First-principles data

At the rev-vdW-DF2 level, SiH3Cl adsorbed on Si-terminated PtSi(011) (axes b < a < c) precovered with 17.7 Pt per nm² (1.58 nm² cell) (remark: this method missed its lab check on clean surfaces; an adsorbed state may be short-lived; it may split as it lands) shows an energy of adsorption (negative = exothermic) of -0.56 eV. At the optB88-vdW//rev-vdW-DF2 level, Ru(acac)3 adsorbed on Ru(0001) precovered with 23.9 B per nm² (1.59 nm² cell, acac: acetylacetonate) (remark: the same calculation in rev-vdW-DF2 missed its lab check on clean surfaces; the search may have missed a lower arrangement of the layer) shows an energy of adsorption (negative = exothermic) of -1.98 eV and an E_ads − E_ads(clean surface), positive if weaker of 1.10 eV. According to optB88-vdW//rev-vdW-DF2, Ir(100) with adsorbed Ir(CH2CHCH2)3 (remark: the same calculation in rev-vdW-DF2 missed its lab check) has an energy of adsorption (negative = exothermic) of -1.79 eV and an E_form (ref. Ir(s), CH4(g), H2(g)) of 8.90 eV. At the RPBE level, GeH4 on p(2×1)-O/W(110), 0.5 ML O in threefold hollows (coverage 0.88 per nm², intact) (remark: not checked against measurements; at best metastable, as a reacted form is lower in r2SCAN+rVV10) shows an adsorption energy, defined as E(adsorbate/surface) − E(surface) − E(free adsorbate) of -0.02 eV. At the r²SCAN+rVV10 level, Mo(CO)6 adsorbed on 4H-SiC(0001), with one H on each top Si atom (coverage 1.02 per nm², intact) (remark: not checked against measurements) shows an adsorption energy, defined as E(adsorbate/surface) − E(surface) − E(free adsorbate) of -0.29 eV. According to optB88-vdW//rev-vdW-DF2, HF on η2-CuAl(001), Al/Cu termination, axes chosen so that b < c < a (remark: the same calculation in rev-vdW-DF2 missed its lab check) has an energy of adsorption (negative = exothermic) of -0.42 eV. At the vdW-DF2 level, the SiH2Cl2 + bare WC(0001) (W-terminated) system (coverage 1.14 per nm², intact) (remark: the same calculation in r2SCAN+rVV10 missed its lab check; at best metastable, as a reacted form is lower in r2SCAN+rVV10) shows an adsorption energy, defined as E(adsorbate/surface) − E(surface) − E(free adsorbate) of -1.64 eV. At the RPBE//rev-vdW-DF2 level, Al(CH3)3(ads) on Rh(111) with an initial acetylacetonate coverage of 1.3 per nm² (1.57 nm² cell, acac: acetylacetonate) (remark: the same calculation in rev-vdW-DF2 missed its lab check on clean surfaces) shows an energy of adsorption (negative = exothermic) of -0.60 eV.